Computed values

With HSE06 ΔSCF on r²SCAN+rVV10 geometries, we obtain for an O atom (in C5HF6O2; bonded to C; accepting an H bond from O) of reacted hexafluoroacetylacetone (enol) (split into C5HF6O2 (on Hf) and H (on O)) on aminated monoclinic HfO2(001), with 3.8 bridging NH2 and 3.8 bridging OH per nm² (coverage 0.95 per nm²) (remark: its lab check passed, but had no case like this; the surface is metastable, as it has a lower form; other products may be lower) an O 1s binding energy (referenced to the vacuum level of the adsorbate-free surface, calibrated to one measured line) of 536.30 eV and a XPS chemical shift of O 1s from the substrate component of 1.61 eV. Calculations on a surface O atom (bonded to H and Si, and to Ga of the adsorbate; donating an H bond to O; 0.1 Å below the adsorbate-free surface's top heavy atom) beside intact adsorbed GaI3 on (101) surface of α-cristobalite SiO2 with a single-silanol density of 4.9 nm⁻² (θ = 0.61 nm⁻²) with HSE06 ΔSCF on r²SCAN+rVV10 geometries (remark: its lab check passed, but had no case like this) yield an O 1s binding energy (referenced to the vacuum level of the adsorbate-free surface, calibrated to one measured line) of 539.28 eV and a XPS chemical shift of O 1s from the substrate component of 1.33 eV. With PBEsol ΔSCF on r²SCAN+rVV10 geometries, we obtain for a surface O atom (bonded to H and Zr, and to In of the adsorbate; level with the adsorbate-free surface's top heavy atom) beside the adsorbed product of the step O-H* + InMe3 → O-InMe2* + CH4 on hydroxylated monoclinic ZrO2(-111), with 2.3 terminal OH, 2.3 bridging OH and 2.3 H2O per nm² (coverage 0.75 per nm²) (remark: its lab check passed, but had no case like this; the product may have lower forms) an O 1s binding energy (referenced to the vacuum level of the adsorbate-free surface, calibrated to one measured line) of 536.07 eV and a XPS chemical shift of O 1s from the substrate component of 1.41 eV.